Calculated properties

deposition of rhodium on Rh(100) by thermal ALD cycles of Rh(CF3COCHCOCF3)(CO)₂/O₃/H₂, doses: 10 Pa for 2 s then 100 Pa for 10 s then 100 Pa for 10 s, with 5 s purges, hfac: hexafluoroacetylacetonate by a mean-field microkinetic model on optB88-vdW//rev-vdW-DF2 (worse than guessing on published processes) (remark: this model missed its lab check; the model has no sink for the precursor's carbon, so any that stays limits growth; saturation is unsure, as dense layers rebuild the surface; self-limited growth) → net Rh growth per cycle (100 °C) 1.0 atoms/nm², net Rh growth per cycle (300 °C) 2.6 atoms/nm², net Rh growth per cycle (400 °C) 2.7 atoms/nm²